PET-OMat-S (machine-learned potential) predicts that Hg1 Mg1 Se1 Te1 (R3m) has a bulk modulus of 37 GPa.
rSCAN gives Au5 W1 (P-62m) a density of states within about 0.2 eV of the Fermi level of 0.578 states/eV per atom.
GGA-PBEsol gives Cu1 Te2 Zn1 (P3m1) an energy of formation of -0.16 eV per atom.
GGA-PBEsol gives Sr2Sc2O5 (P4/mmm) a volume of 14.2 Å³ per atom.
SOGGA11 predicts that C6H2Br2N2O (P2_12_12_1) (P = 4 GPa) (remark: doubtful) has a mean electron mass of 4.73 electron masses.
GFN1-xTB (tight binding) predicts that N2 Ti1 V1 (R-3m) has a volume of 8.3 Å³ per atom.
HSE06+D3 predicts that CH7N7O4 (Pc) (ε_biax = +1.5% in the (001) plane) has a calculated band gap of 3.93 eV.
WC predicts that Li1 Na2 Sb1 Se4 (I-4) (remark: doubtful: it relaxed to a cell whose proportions differ from the given one's by over 8%) has a hole mass (harmonic mean over directions) of 0.928 m_e.
PET-MAD-S 1.6 (machine-learned potential) gives Ru8 Ta1 (I4/mmm) a volume of 14.1 Å³ per atom.
r2SCAN meta-GGA gives chalcopyrite CuAlSe2 (ε_biax = +3% in the (100) plane) a hole mass (harmonic mean over directions) of 0.472 m_e, an energy relative to the unstrained cell of 10.07 meV/atom and a mean in-plane stress, positive in tension of 2.477 GPa.
GGA-PBEsol predicts that Hf3CdC (Cmcm) (remark: without LO-TO splitting) has a top optical phonon of 610 cm⁻¹.
r2SCAN meta-GGA gives Cd1 Hg1 S1 Se1 (Pmm2) (remark: doubtful: it includes the strain energy of another functional's geometry) an energy of formation of -0.51 eV per atom.
r2SCAN meta-GGA predicts that MgW2O6 (P-31m) has a density of 8.076 g/cm³, a mean distance to the nearest neighbour of 1.994 Å, a lattice constant a of 4.984 Å, a lattice constant c of 4.664 Å and a mean distance from the Mg site to its 6 nearest neighbours of 2.092 Å.
GGA-PBEsol predicts that Ag1 Au1 Co4 Zr6 (I4/mmm) (+0.5% uniaxial strain parallel to [001]) has a density of states within about 0.4 eV of the Fermi level of 1.112 states/eV per atom, an energy relative to the unstrained cell of 0.079 meV/atom and a uniaxial stress, positive in tension of 0.358 GPa.
r2SCAN+D3(BJ) predicts that C9H5N (P-1) (at 3 GPa) (remark: doubtful) has a hole mass (harmonic mean over directions) of 2.500 m_e.
mBEEF predicts that Co1 Ge1 La1 (P4/nmm) (-2.25% biaxial strain parallel to (001), zero out-of-plane strain) has a density of states within about 0.2 eV of the Fermi level of 0.472 states/eV per atom, a spin polarisation near the Fermi level of 29.11 % and a largest spin moment on one atom of 0.551 μB.